{"formula": "Mn1 Ni2 Te3", "sg": "P2₁/m", "xc": "r²SCAN+rVV10", "sizes of spin moments (with spin-orbit coupling, Ni) [μB]": 0.44, "sizes of spin moments (with spin-orbit coupling, Mn) [μB]": 3.79, "net spin moment (with spin-orbit coupling) [μB per formula unit]": 2.42}
{"formula": "dipotassium hexafluororhenate (K₂ReF₆)", "sg": "P4₂/mnm", "xc": "r²SCAN shifted to the HSE06 gap", "onset of direct absorption at 1 per μm [eV]": 7.87, "calculated onset above band gap [eV]": 3.69, "onset of direct absorption at 10 per μm [eV]": 8.22, "direct absorption at 589 nm [per μm]": 0.00, "efficiency of an ideal solar cell 0.5 μm thick by direct absorption [%]": 0.0}
{"formula": "Sr4CaAu2O8", "sg": "I4/mmm", "xc": "r2SCAN", "energy of formation [eV per atom]": -2.18}
{"formula": "Ba1 Fe1 La1 O4", "sg": "I4mm", "xc": "r²SCAN+U", "elastic constant (C11) [GPa]": 217, "elastic constant (C12) [GPa]": 85.5, "elastic constant (C13) [GPa]": 79.4, "elastic constant (C33) [GPa]": 139, "elastic constant (C44) [GPa]": 63.5, "elastic constant (C66) [GPa]": 75.9}